Crystal & Space group & Method & Theoretical direct gap Eg^dir [eV] \\
\hline
Rb2PdI5Br & Fmm2 & HSE06 & 1.15 \\
Ba3Al2P4 & C2/c & HSE06 & 1.76 \\